DFT results

formula, symmetry, system, functional, formation energy E_f [eV]
AgCu2, I4/mmm, "point defect v(Ag)[0], 27-atom cell, Cu-rich", r²SCAN+D4, 1.33